Calculated properties

[ωB97M-V//ωB97X-D3(BJ)] gas-phase dissociation NEt⁻ → CH3CHN⁻ + H, parent molecule: ethylnitrene (remark: not checked against measurements): dissociation energy at 0 K = 0.92 eV
[ωB97M-V//ωB97X-D3(BJ)] gas-phase dissociation SiCl3(NEt2)⁻ → SiCl3⁻ + NEt2 (remark: not checked against measurements): dissociation energy at 0 K = 1.36 eV
[ωB97M-V//ωB97X-D3(BJ)] gas-phase dissociation nPr⁺ (rearranged) → C3H6⁺ + H, parent molecule: propyl radical (remark: not checked against measurements): dissociation energy at 0 K = 3.74 eV
[ωB97M-V//ωB97X-D3(BJ)] Br atom loss from gas-phase RuBr(CO)₃⁻ to give Ru(CO)₃⁻ (remark: not checked against measurements; unsure, as CCSD(T) disagrees): dissociation energy at 0 K = 4.12 eV
[ωB97M-V//ωB97X-D3(BJ)] gas-phase dissociation isoprene⁺ → CH3C(CH2)CHCH⁺ (rearranged) + H, parent molecule: 2-methyl-1,3-butadiene (remark: not checked against measurements): dissociation energy at 0 K = 2.88 eV
[ωB97M-V//ωB97X-D3(BJ)] gas-phase dissociation HfMe(OMe)⁻ → HfMe + OCH3⁻ (remark: not checked against measurements): dissociation energy at 0 K = 3.88 eV
[ωB97M-V//ωB97X-D3(BJ)] gas-phase dissociation IrCp(NH3)⁻ (rearranged) → Ir(NH3) + Cp⁻ (remark: not checked against measurements): dissociation energy at 0 K = 1.86 eV
[ωB97M-V//ωB97X-D3(BJ)] the gas-phase dissociation MoCpCl2⁺ → MoCl2⁺ + Cp (remark: not checked against measurements): dissociation energy at 0 K = 5.14 eV
[ωB97M-V//ωB97X-D3(BJ)] gas-phase dissociation WO2(NMe2)⁻ → WO2 + NMe2⁻ (remark: not checked against measurements; spin-contaminated): dissociation energy at 0 K = 5.64 eV
[ωB97M-V//ωB97X-D3(BJ)] loss of I⁻ from gaseous SnH₂I⁻ to give SnH₂ (remark: not checked against measurements): dissociation energy at 0 K = 1.39 eV
[ωB97M-V//ωB97X-D3(BJ)] gas-phase reaction Ir(SiH₃)(CO)₄⁻ → Ir(SiH₃)(CO)₃⁻ + CO (remark: not checked against measurements): dissociation energy at 0 K = 0.09 eV
[ωB97M-V//ωB97X-D3(BJ)] Mg(SiH₃)Cl⁻(g) → MgCl(g) + SiH₃⁻(g) (remark: not checked against measurements): dissociation energy at 0 K = 1.92 eV
[ωB97M-V//ωB97X-D3(BJ)] gas-phase dissociation Si(allyl)F3⁻ → SiF3⁻ + allyl (remark: not checked against measurements; the ion is at best metastable): dissociation energy at 0 K = 0.41 eV
[ωB97M-V//ωB97X-D3(BJ)] gas-phase reaction Ru(OH)⁺ → Ru + OH⁺ (remark: not checked against measurements; an atom's spin-orbit lowering may be too small): dissociation energy at 0 K = 8.74 eV
[ωB97M-V//ωB97X-D3(BJ)] Br atom loss from gas-phase NiHBr⁻ to give NiH⁻ (remark: not checked against measurements; a ground state's spin is unsure): dissociation energy at 0 K = 5.01 eV
[ωB97M-V//ωB97X-D3(BJ)] gas-phase dissociation SnF4(NCMe)⁻ (in loosely held pieces) → SnF3(NCMe)⁻ (as loosely held pieces) + F, NCMe: acetonitrile (remark: not checked against measurements): dissociation energy at 0 K = 2.74 eV
[ωB97M-V//ωB97X-D3(BJ)] gas-phase dissociation Ph⁺ → C6H4 (SMILES c1ccccc#1) + H⁺, parent molecule: phenyl radical (remark: not checked against measurements): dissociation energy at 0 K = 9.00 eV
[ωB97M-V//ωB97X-D3(BJ)] the gas-phase dissociation RhF(NH2)⁻ → Rh(NH2) + F⁻ (remark: not checked against measurements): dissociation energy at 0 K = 2.82 eV
[ωB97M-V//ωB97X-D3(BJ)] I⁺ elimination from TaCl₃I⁺ in vacuum to yield TaCl₃ (remark: not checked against measurements; includes a large, rough spin-orbit shift; a ground state's spin is unsure; spin-contaminated): dissociation energy at 0 K = 5.91 eV
[ωB97M-V//ωB97X-D3(BJ)] gas-phase dissociation CH2NMe2⁺ → MeN=CH2⁺ + CH3, parent molecule: dimethylaminomethyl radical (remark: not checked against measurements): dissociation energy at 0 K = 4.35 eV
[ωB97M-V//ωB97X-D3(BJ)] the gas-phase dissociation Ir(allyl)2⁺ → Ir(allyl) + allyl⁺ (remark: not checked against measurements): dissociation energy at 0 K = 4.99 eV
[ωB97M-V//ωB97X-D3(BJ)] gas-phase dissociation Mo(NtBu)2(OH)2⁻ → Mo(NtBu)2(OH) + OH⁻ (remark: not checked against measurements): dissociation energy at 0 K = 3.45 eV
[ωB97M-V//ωB97X-D3(BJ)] the gas-phase dissociation MoO(OEt)⁺ → MoO⁺ + OEt (remark: not checked against measurements; a ground state's spin is unsure; a structure keeps a stray imaginary mode): dissociation energy at 0 K = 4.47 eV
[ωB97M-V//ωB97X-D3(BJ)] H⁺ elimination from Si₂H₅⁺ in vacuum to yield SiH₃SiH (remark: not checked against measurements): dissociation energy at 0 K = 8.86 eV
[ωB97M-V//ωB97X-D3(BJ)] gas-phase dissociation PCl2(NHMe)⁻ (in loosely held pieces) → PCl2⁻ + NHMe (remark: not checked against measurements): dissociation energy at 0 K = 2.70 eV
[ωB97M-V//ωB97X-D3(BJ)] gas-phase reaction ZrCl₃(NC₄H₈)⁻ → ZrCl₃⁻ + NC₄H₈, ligand: pyrrolidino (remark: not checked against measurements; a ground state's spin is unsure): dissociation energy at 0 K = 3.45 eV
[ωB97M-V//ωB97X-D3(BJ)] gas-phase dissociation HfCl3(acac)⁺ → HfCl3⁺ + acac, acac: acetylacetonato (remark: not checked against measurements): dissociation energy at 0 K = 4.19 eV
[ωB97M-V//ωB97X-D3(BJ)] gas-phase dissociation TiMeF⁺ → TiMe⁺ + F (remark: not checked against measurements): dissociation energy at 0 K = 5.46 eV
[ωB97M-V//ωB97X-D3(BJ)] the gas-phase dissociation LaBr2⁺ → LaBr⁺ + Br (remark: not checked against measurements): dissociation energy at 0 K = 4.20 eV
[ωB97M-V//ωB97X-D3(BJ)] gas-phase dissociation Ta(SiMe3)F4⁻ → Ta(SiMe3)F3⁻ + F (remark: not checked against measurements): dissociation energy at 0 K = 6.15 eV
[ωB97M-V//ωB97X-D3(BJ)] loss of Br⁻ from gaseous BHBr₂⁻ to give BHBr (remark: not checked against measurements): dissociation energy at 0 K = 1.66 eV
[ωB97M-V//ωB97X-D3(BJ)] gas-phase dissociation CoCl2(NHMe2)⁺ → CoCl2⁺ + HNMe2 (remark: not checked against measurements): dissociation energy at 0 K = 2.99 eV